Calculated properties

hexagonal InNi3, Sb_In, 1 in 6 by AM05 -> density of states within about 0.4 eV of the Fermi energy 1.207 states/eV per atom, spin polarization near the Fermi level -4.98 %, highest spin moment of any atom 0.057 μB
tetragonal Cu2Pd9Co (P4/mmm), Pd_Cu×, 48-atom cell by DFT (PBEsol) (remark: not the ground state) -> density of states within about 0.4 eV of the Fermi energy 1.224 states/eV per atom, spin polarization near the Fermi level -26.39 %, highest spin moment of any atom 2.110 μB
rhombohedral Al2Ti5C2N (R-3m), O_i×, 40-atom cell by HSE06 hybrid DFT -> density of states within about 0.4 eV of the Fermi energy 0.292 states/eV per atom
cubic FeCo2Si (Fm-3m), Cd_Fe, 1 in 8 by PBEsol+DMFT -> maximum long-time d-shell magnetic moment in the paramagnetic phase 2.495 μB, largest unscreened (instantaneous) d-shell local moment 2.703 μB
cubic InAgAuCa (F-43m) by HSE06 hybrid DFT (remark: doubtful: it includes the strain energy of another functional's geometry) -> E_f -0.45 eV per atom
Y2Ni3 (Cmce), (110) surface, 8.8 Å film by DFT (PBEsol) -> E_surf 1.69 J m⁻²
hexagonal SnInTi4C2 (P-6m2), (11-20)-oriented surface, 7.8 Å film by HSE06 hybrid DFT (remark: doubtful: it includes the strain energy of another functional's geometry) -> E_surf 2.27 J m⁻²
monoclinic Al3Ir2Ca2 (C2/m), Va_Ca×, 28-atom cell, from the pure elements by DFT-LDA (remark: doubtful: it includes the strain energy of another functional's geometry) -> defect formation energy 3.16 eV
Ta2WMo8 (C2/m) by DFT (PBEsol) -> E_f -0.08 eV per atom
orthorhombic TaBiO4 (Pnc2), Va_Ta×, 24-atom cell, from the pure elements by r2SCAN meta-GGA -> defect formation energy 15.04 eV
Mn2AuN (R-3m), (11-20) surface, 4.3 Å film by DFT (PBEsol) (remark: doubtful) -> mean NN distance 2.094 Å, film thickness t from the outermost nuclear positions 2.912 Å, shortest nearest-neighbor distance 1.871 Å
monoclinic Ta2Zr3C5 (C2/m), (100)-oriented surface, 14.0 Å film by HSE06 hybrid DFT (remark: doubtful: it includes the strain energy of another functional's geometry) -> E_surf 4.44 J m⁻²
monoclinic Ni3Se4O10Cl2 (C2/m), Va_Ni× (site 2 of 2), 38-atom cell by r2SCANh (remark: not the ground state) -> calculated max. energy gap near EF 2.161 eV, calculated gap between the highest occupied and lowest unoccupied levels 0.826 eV, net spin magnetization integrated over the cell 8 μB, highest spin moment of any atom 1.722 μB
KBiTe2 (R-3m), (10-10) surface, 7.8 Å film by HISS -> calculated band gap 0.21 eV
beta-CaB4O7, Mg_Ca, 1 in 4 by HSE06 hybrid DFT -> substitution energy 2.25 eV
TaMoSe4 (Pmma), sheet, 4 layers by OFR2 -> density of states within about 0.2 eV of the Fermi energy 0.572 states/eV per atom